We ran DD-PBE0 on HSE06 geometries on a Cr-on-Zn substitution (Cr_Zn) in zinc oxide (charge +1, spin 3/2, about Cs symmetry, nucleus: Zn with 4 O at 1.95 to 2.05 Å, 3.21 Å from the atom with the most spin) (remark: the isotropic part lacks core polarization) and found that its isotropic hyperfine coupling constant of ⁶⁷Zn is 1.46 MHz and its b(⁶⁷Zn) (hyperfine convention A∥ = a + 2b) is 0.18 MHz.

When a C atom (bonded to 3 H and C; 2.4 Å above the adsorbate-free surface's top heavy atom) of intact adsorbed acetylacetone (enol) on hydroxyl-terminated alpha-Al2O3(0001) with 5.1 terminal and 5.1 bridging OH groups per square nanometer (adsorption density 0.73 nm⁻²) is calculated with r2SCAN on r2SCAN+rVV10 geometries (remark: a bond of the surface opens), the Bader effective charge of carbon in the ground state is 0.00 e, the Bader charge of C with the core hole (hole charge included) is -1.11 e and the screening electrons gained by the adsorbate with the core hole (Bader count, which overstates charge transfer) is 0.09.

We ran r2SCAN meta-GGA on P replacing Si at the CoSi2(111)/w-AlN(000-1) coincidence interface (Si-terminated CoSi2, N-terminated AlN) (one impurity atom per 1.10 nm², near-coincidence match of 9:13 surface cells, in-plane rotation 13.9°, misfit accommodated by straining AlN 0.7% and 0.7%) (remark: not checked against measurements; an idealized interface, with no sites tried inside the AlN; the conductor would break within itself first) and found that its E_FS^seg, bulk CoSi2 substitutional site to CoSi2 fracture surface (negative if bound) is -0.91 eV.

When an Al-on-Zn substitution paired with a vacancy on the S sublattice (Al_Zn–V_S) in cubic zinc sulphide (ground-state configuration in each charge state) is calculated with DD-r2SCAN (remark: the pair may not be bound; not checked against measurements), the (+3/+1) level relative to the valence band maximum is 1.27 eV, the rate of change with pressure of E_T − E_V for the (+3/+1) level is -111 meV/GPa and the linear pressure coefficient of E_CBM − ε(+3/+1) is 172 meV/GPa.

We ran DD-r2SCAN on a vanadium-on-Si substitution paired with a F interstitial defect in 4H-silicon carbide (ground-state configuration in each charge state) (remark: not checked against measurements) and found that its charge-state -1 relaxation volume, Fermi level pinned to the valence band edge is 12.4 Å³, its trace of the relaxation volume tensor for q = -1, E_F at the CBM is 11.9 Å³, its dΔE_f/dε for (001) in-plane biaxial strain (positive in tension), q = -1, ε_F = 0 at the VBM is -303 meV/%, its dE_f/dε for uniaxial stress ∥ [100] (ε > 0 in tension, q = -1, E_F = E_VBM, min. over orientations) is -131 meV/% and its max ∂E_form/∂ε for [100] uniaxial stress, tension positive, maximum taken over orientations, charge state q = -1, ε_F = VBM is -100 meV/%.

When CH3O on Ti5Si3(0001) with mixed Si/Ti termination (A = 1.44 nm²) is calculated with rev-vdW-DF2 (remark: the program warned about an electronic state), the electron work function at a surface coverage of 0.7 nm⁻² is 4.14 eV, the Δq_Bader per adsorbate (mean, negative for electron gain) at 0.7 nm⁻² is -0.71 e, the electron work function at a surface coverage of 2.8 nm⁻² is 3.38 eV, the electron work function at a surface coverage of 3.5 nm⁻² is 3.36 eV, the electron work function at a surface coverage of 4.2 nm⁻² is 3.35 eV and the Δq_Bader per adsorbate (mean, negative for electron gain) at 4.2 nm⁻² is -0.63 e.

When the gas-phase reaction TaCl5(NCMe) → TaCl5 + MeCN (NCMe: acetonitrile) is calculated with a collision-limit estimate on PBE0-D3(BJ) (remark: not checked against measurements), the upper-bound log10 k(p→∞) at 200 °C, with k in s⁻¹ is 8.9, the upper-bound log10 k(p→∞) at 300 °C, with k in s⁻¹ is 10.4 and the upper-bound log10 k(p→∞) at 400 °C, with k in s⁻¹ is 11.4.

When an N-vacancy defect near the interface of pseudomorphically strained Al0.25Ga0.75N on GaN(0001) (3.5 Å into the Al0.25Ga0.75N from interface 1, the Ga face, (0001), of GaN against Al0.25Ga0.75N, total charge +2, reaction: H in the N vacancy → the vacancy + H on a nearby anion) is calculated with HSE06 hybrid DFT (remark: one path at one site in one model; not checked against measurements), the activation energy of the forward reaction is 2.25 eV, the E_a,rev is 0.87 eV and the E_FS − E_IS is 1.38 eV.